{"compound": "monoclinic ruthenium palladium nickel silicide RuPdNi2Si4", "space_group": "Pm", "system": "+0.75% uniaxial strain along [010]", "method": "GGA-PBE", "mean density of states in a window of roughly ±0.2 eV centred on E_F [states/eV per atom]": 0.258}
{"compound": "PdAu2Cu3Sn2", "space_group": "Pm", "method": "GGA-PBE", "density [g/cm3]": 11.53, "mean NN distance [Å]": 2.722, "a-axis length [Å]": 5.144, "lattice constant b [Å]": 4.473, "c lattice constant [Å]": 5.817, "β angle of the conventional unit cell [°]": 92.68}
{"compound": "CuAu-ordered GaAlAs2", "space_group": "P-4m2", "method": "MACE-MPA-0 (machine-learned potential)", "Voigt–Reuss–Hill shear modulus [GPa]": 34.14, "isotropic Young's modulus in the Voigt–Reuss–Hill (VRH) scheme [GPa]": 88.73}
{"compound": "trigonal intermetallic MoRhCo2", "space_group": "P3m1", "method": "vdW-DF-cx", "total magnetic moment per atom [μ_B/atom]": 0.61}
{"compound": "VTaO4", "space_group": "I41md", "system": "-1% biaxial strain in the (001) plane", "method": "LDA", "total magnetic moment per atom [μ_B/atom]": 0.33}
{"compound": "tetragonal hafnium tin selenide HfSnSe4", "space_group": "P4/mmm", "system": "at 2 GPa", "method": "PET-MAD-S 1.6 (machine-learned potential)", "cell volume per atom [Å3/atom]": 24.0}
{"compound": "rhombohedral zinc hafnium oxide ZnHfO3", "space_group": "R3c", "method": "GGA-PBEsol", "remark": "doubtful", "directionally averaged hole effective mass (harmonic mean) [m_e]": 2.658}
{"compound": "BiScSe2Te", "system": "free-standing 2D crystal", "method": "revPBE", "remark": "doubtful", "ionization energy [eV]": 4.91}
{"compound": "trigonal intermetallic TiTa2AlCo8", "space_group": "P3m1", "method": "EAM (force field)", "cell volume per atom [Å3/atom]": 13.1}
{"compound": "Hf2P", "space_group": "P-62m", "system": "-3% biaxial strain in the (0001) plane", "method": "GGA-PBEsol", "E_strained − E_unstrained [meV/atom]": 29.97, "⟨σ_∥⟩ (tension positive) [GPa]": -9.688}
{"compound": "monoclinic indium scandium aluminum oxide InScAl2O6", "space_group": "Cm", "method": "LDA", "remark": "doubtful: it includes the strain energy of another functional's geometry", "heat of formation [eV/atom]": -3.00}
{"compound": "tetragonal lead chromium molybdenum oxide Pb2CrMoO8", "space_group": "I-4m2", "method": "MS2", "remark": "doubtful: it includes the strain energy of another functional's geometry", "heat of formation [eV/atom]": -1.65}